When MoCl5 adsorbed on amorphous HfO₂ with 6.7 × 10¹⁴ F atoms/cm² (surface cell area 1.19 nm²) is calculated with r2SCAN+rVV10 (remark: one patch of a glass that a learned potential made; the slab has a lower form), the change in the cell's dipole moment on adsorption (positive if its positive end points outward) is 0.28 e Å, the zero-point correction to the adsorption energy is 0.03 eV and the harmonic entropy of adsorption (250 °C, 1 bar) is -190 J/(mol K).
When the reaction O-H* + Ni(dmap)2 → O-Ni(dmap)* + Hdmap (Ni(dmap)2 = bis(1-dimethylamino-2-propoxo)nickel) at a full inhibitor layer of (dimethylamino)trimethylsilane (bound by SiMe3(NMe2) + H* → SiC3H9* + C2H7N; 0.7 per nm²) on methylated a-SiO₂ (SiOCH model) with 2.8 Si-CH₃ and 1.4 OH per nm² (in-plane cell area 1.45 nm², pressure of the gas 10 Pa) is calculated with transition-state theory on rev-vdW-DF2//r2SCAN+rVV10 (remark: not checked against measurements; one patch of a glass that a learned potential made; the slab may have a lower form; with estimated vibrations), the Arrhenius activation energy of desorption of the gaseous product (250 °C) is 0.98 eV and the log10 of the rate constant of desorption of the gaseous product in s⁻¹ (250 °C) is 10.0.
We ran transition-state theory on r2SCAN+rVV10 on the reaction [C4H9S]* + GaCl3 → Cl* + [C4H9S]GaCl2 at a full inhibitor layer of butanethiol (bound by BuSH → C4H9S* + ½ H2; 5.6 per nm²) on bare TiN(100) (1.78 nm² cell, gas at 10 Pa) (remark: not checked against measurements; in the adsorbed product the ligand only bridges to the surface; other bonds change too; the reference layer relaxed to a lower form; with estimated vibrations) and found that its Arrhenius activation energy of desorption of the gaseous product (250 °C) is 1.28 eV, its log10 of the prefactor of desorption of the gaseous product in s⁻¹ (250 °C) is 19.6 and its log10 of the rate constant of desorption of the gaseous product in s⁻¹ (250 °C) is 7.2.
When the reaction C3H7O* + H2 → iPrOH + H* at a full inhibitor layer of isopropanol (bound by iPrOH → C3H7O* + ½ H2; 3.8 per nm²) on bare Ru(0001) (1.57 nm² cell) is calculated with r2SCAN+rVV10, the H-O distance at the transition state (a bond that the reaction forms) is 1.35 Å, the H-H distance at the transition state (a bond that the reaction breaks) is 0.96 Å, the O-Ru distance at the transition state (a bond that the reaction breaks, shortest of 3) is 2.23 Å, the O-Ru distance at the transition state (a bond that the reaction breaks, longest of 3) is 3.13 Å, the lower bound on the transition state's imaginary frequency is 853 cm-1 and the zero-point correction to the transition-state energy (relative to the separated reactants) is 0.08 eV.
We ran optB88-vdW//r2SCAN+rVV10 on the reaction MoO2Br2 → MoO2Br* + Br* on bare tungsten(110) (surface cell area 1.13 nm²) (remark: r2SCAN+rVV10 missed its lab check on barriers; a higher saddle may lie on the way; the saddle may be that of another motion) and found that its transition-state energy (relative to the separated reactants) is -4.97 eV and its largest barrier from a minimum on the path itself is 0.17 eV.
We ran rev-vdW-DF2//r2SCAN+rVV10 on the reaction AlHMe2 → AlMe2* + H* (AlHMe2 = hydridodimethylaluminium) at a full inhibitor layer of butanethiol (bound by BuSH → C4H9S* + ½ H2; 6.1 per nm²), less one molecule per cell, on bare copper(111) (surface cell area 1.48 nm²) (remark: not checked against measurements) and found that its transition-state energy (relative to the separated reactants) is -1.05 eV, its activation barrier (from the adsorbed state) is 0.24 eV and its reaction energy (from the separated reactants to the adsorbed products) is -1.35 eV.